Computed values

Calculations on the lanthanum americium iodide LaAmI₆ (space group P3̄) (m/n superlattice, m = 2, n = 2) with HSE06 yield a maximum local spin moment of 5.992 μB. With HSE06, we obtain for KErO2 (space group R-3m) a maximum local spin moment of 2.955 μB. With BLYP, we obtain for intermetallic Hf₂Zr₂MnFe₃ (space group P4mm) (m/n superlattice, m = 2, n = 2) a maximum local spin moment of 0.002 μB. Calculations on intermetallic Lu₂NbVCo₈ (space group P4̄m2) (m/n superlattice, m = 1, n = 1) with PBEsol (remark: doubtful) yield a maximum local spin moment of 0.825 μB. Calculations on the tungsten manganese oxide WMnO₄ (space group Cmcm) with r2SCAN+rVV10 (remark: not the ground state) yield a maximum local spin moment of 4.320 μB. In experiments on WMnO4 (P2/c), the ordered moment is 4.42 μB (for Mn). Calculations on zircon dysprosium vanadate with PBEsol+SOC yield a maximum local spin moment of 4.773 μB and a maximum absolute local orbital moment of 2.831 μB. In the lab, DyVO4 (I41/amd) shows an ordered moment of 9 μB (for Dy, 1.85 K). With HSE06, we obtain for Cs2MoI3Br3 (space group P3m1) (1 + 1 superlattice) a maximum local spin moment of 1.784 μB. With HSE12, we obtain for the thulium palladium platinum antimonide Tm₂PdPtSb₂ (space group P4̄m2) (m/n superlattice, m = 1, n = 1) (remark: doubtful: the cells may be in different spin or electronic states, so their differences needn't come from the stated change) a maximum local spin moment of 2.014 μB. With PBEsol, we obtain for the cobalt nickel tin silicide Co₂Ni₂SnSi (space group Pmc2₁) (m/n superlattice, m = 1, n = 1) a maximum local spin moment of 0.092 μB. With LDA+U, we obtain for the magnesium manganese molybdenum oxide MgMnMo₂O₈ (space group P1̄) (m/n superlattice, m = 2, n = 2) (remark: not the ground state) a maximum local spin moment of 4.440 μB. With PBEsol, we obtain for intermetallic Fe₃Co₃Pt₂ (space group Pmm2) (m/n superlattice, m = 1, n = 1) a maximum local spin moment of 2.563 μB. With HSE06, we obtain for a two-dimensional crystal of manganese gallium selenide Mn₂Ga₂Se₅ (parallel bilayer, Se-on-Se stacking) a maximum local spin moment of 4.595 μB.